According to r2SCAN, Sr2Ca2La4In7Sn (Cm) (close pair) has an average DOS within approximately ±0.4 eV of the Fermi level of 0.598 states/eV per atom and an energy of the pair relative to the two isolated defects of 0.066 eV. According to r²SCAN+SOC, tetragonal Pd₉Sn₂Bi (P4/mmm, No. 123) has an average DOS within approximately ±0.4 eV of the Fermi level of 0.342 states/eV per atom. At the HSE06 level, triclinic Pt₇Cu₄ (P1̄, No. 2) shows an average DOS within approximately ±0.4 eV of the Fermi level of 0.556 states/eV per atom. At the PBEsol level, tetragonal Sc₂BiO₂ (I4/mmm, No. 139) shows an average DOS within approximately ±0.4 eV of the Fermi level of 0.132 states/eV per atom, a G_VRH of 38.92 GPa, a Young's modulus E in the Hill approximation of 101.2 GPa, a second-order elastic constant C11 of 170.1 GPa, a second-order elastic constant C12 of 87.15 GPa and a second-order elastic constant C13 of 34.63 GPa. According to PBEsol+D3(BJ), Cu-site Au (site 1 of 2) in luzonite (Cu₃AsS₄) (1 in 12) has an average DOS within approximately ±0.4 eV of the Fermi level of 0.261 states/eV per atom. At the HSE06 level, orthorhombic MgPtPdAu (Pmmm, No. 47) shows an average DOS within approximately ±0.4 eV of the Fermi level of 0.373 states/eV per atom. At the BEEF-vdW level, hexagonal Sc₃Cu₄Si₂ (P6̄2m, No. 189) shows an average DOS within approximately ±0.4 eV of the Fermi level of 0.537 states/eV per atom. According to HSE06, N-site Br in epsilon-Co₃N (1 in 6) (remark: doubtful: the cell isn't fully relaxed) has an average DOS within approximately ±0.4 eV of the Fermi level of 0.219 states/eV per atom, a near-E_F spin polarization of -58.99 %, a total magnetization of the cell of 34 μ_B and a highest spin moment of any atom of 2.109 μ_B. According to r2SCAN, a neutral vacancy on the C sublattice (site 3 of 3) in rhombohedral Nb₂Ti₃C₅ (R3̄m, No. 166) (40-atom cell) has an average DOS within approximately ±0.4 eV of the Fermi level of 0.288 states/eV per atom. At the GFN1-xTB (tight binding) level, Si-site Ga (site 5 of 6) in rhombohedral ordered Sn₀.₅Si₃Ge₂.₅C (R3m, No. 160) (1 in 18) shows an average DOS within approximately ±0.4 eV of the Fermi level of 0.157 states/eV per atom. According to r²SCAN+rVV10, a neutral vacancy on the Pt sublattice (site 2 of 5) in tetragonal MoCrPt₁₄ (P4/mmm, No. 123) (32-atom cell) has an average DOS within approximately ±0.4 eV of the Fermi level of 1.050 states/eV per atom, a near-E_F spin polarization of 14.57 %, a total magnetization of the cell of 5.454 μ_B and a highest spin moment of any atom of 3.086 μ_B. According to optB88-vdW, S-site Br (4-fold site) in hexagonal V₃S₄ (P6₃/m, No. 176) (6.25% Br) has an average DOS within approximately ±0.4 eV of the Fermi level of 0.543 states/eV per atom. According to r2SCAN, Y-site Lu in hexagonal Mg₃Y₃CuSi₂ (P6̄2m, No. 189) (1 in 9) has an average DOS within approximately ±0.4 eV of the Fermi level of 0.324 states/eV per atom. According to r²SCAN+rVV10, a neutral vacancy on the La sublattice (20-fold site) in monoclinic LaPtNi₂ (C2/m, No. 12) (36-atom cell) has an average DOS within approximately ±0.4 eV of the Fermi level of 0.694 states/eV per atom, a near-E_F spin polarization of -34.34 %, a total magnetization of the cell of 5.758 μ_B and a highest spin moment of any atom of 0.536 μ_B. At the HSE06 level, Sb-site Bi (next to 1 Al and 3 In) in rhombohedral ordered In₀.₇₅Al₀.₂₅P₀.₂₅Sb₀.₇₅ (R3m, No. 160) (8.33% Bi) shows an average DOS within approximately ±0.4 eV of the Fermi level of 0.044 states/eV per atom. At the LDA level, La-site Mg in rhombohedral perovskite LaCuO₃ (25% Mg) shows an average DOS within approximately ±0.4 eV of the Fermi level of 0.303 states/eV per atom.